DFT results

rev-vdW-DF2 run on reaction Co(acac)* → Co* + acac* on Si-terminated CoSi2(111), acac: acetylacetonate (remark: this method puts whole depositions too far uphill) finished: reaction energy for separately adsorbed reactants and products = -0.04 eV
PBEsol ΔSCF on r²SCAN+rVV10 geometries run on p(2×2) asymmetric-dimer reconstruction of clean Si(100), Cl atom (bonded to Si of the surface) of the adsorbed product of the step HfCl4 → HfCl3* + Cl*, adsorption density 0.85 nm⁻² (remark: its lab check passed, but had no case like this; the product may have lower forms) finished: Cl 2p3/2 BE (vs. E_vac of the adsorbate-free surface, one-point calibration to experiment) = 203.95 eV
RPBE + transition-state theory with r²SCAN vibrations run on the Ta adatom on Si/Ta-terminated CuAl2-type Ta2Si(110), ideal cut, lowest-energy termination (remark: the same calculation in r2SCAN missed its lab check on pure metals' adatoms; its lowest form is Ta on Si's site plus Si adatom; this ideal face wouldn't be stable in equilibrium) finished: decimal logarithm of the defect diffusivity in cm²/s for surface migration along [001] at 300 °C = -19.8, log10 of the surface mass-transport diffusivity δD (cm³/s) at 100 °C along [001], stoichiometric crystal = -55.6, log10 of the surface mass-transport diffusivity δD (cm³/s) at 300 °C along [001], stoichiometric crystal = -39.6, log10 of the surface mass-transport diffusivity δD (cm³/s) at 400 °C along [001], stoichiometric crystal = -35.1
B2GP-PLYP-D3(BJ)//ωB97X-D3(BJ) run on the gas-phase dissociative ionization e⁻ + SiO(OH)2 → Si(OH)2 + O⁺ + 2 e⁻ (remark: not checked against measurements) finished: 0 K thermochemical limit for the reaction = 19.37 eV
B2GP-PLYP-D3(BJ)//ωB97X-D3(BJ) run on gas-phase EI fragmentation SF₅Cl + e⁻ → [SF₄Cl]⁺ + F + 2e⁻ (remark: not checked against measurements) finished: 0 K thermochemical limit for the reaction = 13.17 eV
DFT (PBEsol) run on hcp Co in P63/mmc, interstitial C, in the lowest form on its migration path (remark: the same calculation in RPBE missed its lab check) finished: minimum principal component of the elastic dipole tensor (positive = expansive) = 9.2 eV, intermediate eigenvalue of the elastic dipole tensor (positive for lattice expansion) = 9.2 eV, maximum eigenvalue of the elastic dipole tensor Pij (positive = expansive) = 9.5 eV
r²SCAN+rVV10 run on initially unpassivated InP(110) with fluorine adsorbed to an areal density of 1.4 atoms/nm², 1.47 nm² surface cell (remark: from a provisional projection) finished: mean ICOHP in the starting surface of the indium–phosphorus back bonds that remain intact, surface In subsequently bonded to 1 added F = -4.89 eV, mean ICOHP of remaining indium–phosphorus back bonds after the modification at surface In attached to 1 added F = -4.34 eV
LAK on r²SCAN geometries run on amorphous In-Ga-Zn oxide (In:Ga:Zn = 3:1:2), In atom (neighbours O at 2.08, 2.10, 2.13, 2.21, 2.35 and 2.56 Å; nearest metal Zn at 3.08 Å; 3.9 Å from the defect) at interstitial H (charge 0; as H on metal; nearest metals Zn at 1.7 Å, Zn at 1.9 Å, Zn at 2.7 Å, In at 3.0 Å and Zn at 3.1 Å) (remark: a learned potential made the glass; the structure isn't a minimum in HSE06; the isotropic part lacks core polarization; this form is never the stable one in HSE06) finished: isotropic hyperfine constant A_iso of ¹¹⁵In = 63.6 MHz, principal ¹¹⁵In hyperfine coupling constant of least magnitude = 57.9 MHz, ¹¹⁵In A-tensor principal value (middle by absolute value) = 58.4 MHz, ¹¹⁵In HFCC (largest-magnitude principal component) = 74.6 MHz
ωB97M-V without VV10//ωB97X-D3(BJ) run on gaseous OsI3, name: osmium triiodide finished: net dipole moment = 0.26 D
r²SCAN+rVV10 run on monolayer H-MoTe2 on a polar monolayer of α-In2Se3, 2×2 on √3×√3 cells, rotated by 30°, the polar layer strained to fit, the polar layer's dipole towards H-MoTe2, which lies on its fourfold side (remark: not checked against measurements) finished: valence band maximum relative to the vacuum above (at K in the supercell's folded zone) = -5.076 eV, proportion of the valence-band-edge state localised in layer 1 from the bottom = 0.00 %, proportion of the valence-band-edge state localised in layer 2 from the bottom = 100 %, conduction band edge Ec at the supercell Γ point with respect to the vacuum above the slab = -4.156 eV, fraction of the CBM state localized on layer 1 from the bottom = 90 %, fraction of the CBM state localized on layer 2 from the bottom = 10 %
DFT (PBEsol) run on polar orthorhombic (Pca21) Hf0.5Zr0.5O2, (111) film at -1% biaxial strain, one quasi-random Hf16Zr16O64 cell (remark: not checked against measurements) finished: a-axis lattice parameter = 5.217 angstrom, b-axis lattice constant = 5.017 angstrom, c-axis length = 5.040 angstrom
HSE06 on r²SCAN geometries run on a-InGaZnO₄ obtained at a quenching rate of 3 K ps⁻¹, In atom (bonded to 5 O; to 6 O without the defect; 2.48 Å from the defect) at interstitial H (charge -1; as a hydroxyl; nearest metals Zn at 2.3 Å, Ga at 2.3 Å, In at 2.5 Å, Ga at 2.8 Å and In at 2.8 Å) (remark: such values missed their lab check, which had only other elements; a learned potential made the glass; it may ionize in a larger cell; metals trap two of the electrons, and in HSE06 such forms are almost never as stable as charge +1) finished: C_Q (e²qQ/h) of ¹¹⁵In = -147 MHz